Calculations on rhombohedral Ti2Zr2MoC5 in R3m with MACE-MPA-0 (machine-learned potential) yield a bulk modulus of 256 GPa.

Calculations on orthorhombic Al2NP in Amm2 with r2SCAN+D3(BJ) yield a density of 2.471 g/cm³, a mean distance to the nearest neighbour of 1.962 Å, a lattice constant a of 6.194 Å, a lattice constant b of 3.445 Å, a lattice constant c of 18.69 Å and a mean distance from the Al site to its first shell of neighbours of 1.948 Å.

With MACE-MPA-0 (machine-learned potential), we obtain for GaScAl2O6 in R3 (-0.8% biaxial strain in the (11-20) plane) a volume of 9.7 Å³ per atom.

With PBE+D3(BJ), we obtain for hexagonal WTaO4 in P-6m2 a density of 9.901 g/cm³, a mean distance to the nearest neighbour of 2.066 Å, a lattice constant a of 2.898 Å, a lattice constant c of 9.884 Å and a mean distance from the Ta site to its 6 nearest neighbours of 2.063 Å.